First-principles data

We ran r2SCAN on intermetallic YCoZn4 (Pmma) and found that its magnetization M is 0.00 μ_B/atom. When La3AlC (Pm-3m) is calculated with r2SCAN, the imaginary dielectric function ε2 (interband only) at 0.5 eV is 31, the imaginary dielectric function ε2 (interband only) at 0.75 eV is 25, the imaginary dielectric function ε2 (interband only) at 1 eV is 21, the imaginary dielectric function ε2 (interband only) at 1.25 eV is 23, the imaginary dielectric function ε2 (interband only) at 1.5 eV is 22 and the imaginary dielectric function ε2 (interband only) at 2 eV is 18. When LiInP2Se6 (C2) is calculated with r2SCAN+rVV10, the average Bader volume of Li is 3.8 Å^3, the average Bader volume of In is 17.1 Å^3, the average Bader volume of P is 14.6 Å^3 and the average Bader volume of Se is 32.2 Å^3. When intermetallic TiNi2Ir (P4/mmm) is calculated with r2SCAN, the titanium site moment is -0.11 Bohr magnetons, the nickel site moment is 0.37 Bohr magnetons and the iridium site moment is 0.12 Bohr magnetons. We ran r2SCAN on Ruddlesden-Popper barium orthostannate (I4/mmm) and found that its m*_DOS (electrons) is 0.40 m0, its effective density of states at the conduction band edge at room temperature is 6.4e+18 cm^-3, its energy difference between the first and second conduction bands is 1.11 eV, its effective mass of a hole (m*h) is 2.2 m0, its hole DOS mass mdh is 5.8 m0 and its effective valence band density of states (300 K) is 3.5e+20 cm^-3. We ran r2SCAN+rVV10 shifted to the HSE06 gap on PSeBr (P21/c) and found that its refractive index at 589 nm for light polarized along a is 2.42, its real part of the refractive index for E ∥ b at 589 nm is 2.68 and its RI (λ = 589 nm, ⊥ ab plane) is 2.76. When Li2FeSnO4 (C2/c) is calculated with r2SCAN+U, the convex hull distance ΔE_hull is 35 meV atom⁻¹, the density is 5.13 g/cc and the formation energy E_f calculated with spin–orbit coupling (SOC) is -1.925 eV atom⁻¹. When C6H4B2Cl6N2Se (C2/c) is calculated with r2SCAN+rVV10, the N quadrupolar coupling constant CQ (absolute value) is 1.59 MHz, the highest-frequency N NQR line is 1.20 MHz, the main component Vzz of the EFG tensor at Se is -47.1 ×10²¹ V/m² and the EFG asymmetry (Se) is 0.93. We ran r2SCAN on K2LaAtO6 (Fm-3m) and found that its main component Vzz of the EFG tensor at K is 0.00 ×10²¹ V/m², its main component Vzz of the EFG tensor at La is 0.00 ×10²¹ V/m², its main component Vzz of the EFG tensor at At is 0.00 ×10²¹ V/m², its main component Vzz of the EFG tensor at O is 14.1 ×10²¹ V/m², its EFG asymmetry (O) is 0.00 and its O quadrupolar coupling constant CQ (absolute value) is 8.73 MHz. When Ba4(HF2)(PF6)3F4 (P-1) is calculated with r2SCAN, the bulk/shear modulus ratio is 2.11, the P-wave velocity VP is 3.51 km/s, the shear wave velocity is 1.89 km/s, the mean sound velocity vm is 2.11 km/s, the θ_Debye is 261 K and the κph,min is 0.70 W/(m·K). We ran HSE06 on LiAg2Cl4 (Imma) and found that its maximum absolute local magnetic moment on Ag (atomic-sphere integration) is 0.39 Bohr magnetons and its maximum absolute local magnetic moment on Cl (atomic-sphere integration) is 0.14 Bohr magnetons. When Cs3Na2LaCl9 (cesium sodium lanthanum chloride) (P-3m1) is calculated with r2SCAN+rVV10, the magnetization is 0.025 T and the spin polarisation P(EF) is -88 %.